Computed values

[hybrid DFT (HSE06)] Sr4CdHgAs4 (Cm): frequency of the lowest Γ-point optical mode (negative values denote imaginary frequencies) = 48.13 1/cm
[PET-OMAD-S (machine-learned potential)] LiSnAs (R-3m), ε_biax = -3% in the (10-10) plane: frequency of the lowest Γ-point optical mode (negative values denote imaginary frequencies) = 67.23 1/cm
[DFT (LDA)] chalcopyrite MgSiAs2, ε_biax = -1.5% in the (001) plane: frequency of the lowest Γ-point optical mode (negative values denote imaginary frequencies) = 69.26 1/cm
[MACE-MPA-0 (machine-learned potential)] CsKLi2Te2 (P4mm): frequency of the lowest Γ-point optical mode (negative values denote imaginary frequencies) = 54.49 1/cm